Within r²SCAN+rVV10, the (221) face of SnNbO4 (Cmmm) is found to have a surface energy γ of 0.48 J m⁻². The (100) face of Be2GaGeSiN5 (P2_1) was studied in r2SCAN, where its surface energy γ equals 2.00 J m⁻². Within r2SCAN, the (021) face of Ba3AgCdS3F3 (C222) is found to have a surface energy γ of 0.55 J m⁻². Within r²SCAN+rVV10, the (23-1) face of Mg10Sb2Te7 (C2) is found to have a surface energy γ of 0.52 J m⁻². The (114) surface of KBaHgSeSF (Pmmn) was studied in r²SCAN+rVV10, where its surface energy γ equals 0.34 J m⁻². Within r2SCAN, the (1-11) surface of SrCa(SO4)2 (P-1) is found to have a surface energy γ of 0.35 J m⁻². The (11-2) face of Sr2IrSbO6 (P2_1/c) was studied in r2SCAN, where its surface energy γ equals 1.34 J m⁻². The (11-20) face of Tl4ZrTe4 (R-3) was studied in r²SCAN+rVV10, where its surface energy γ equals 0.22 J m⁻².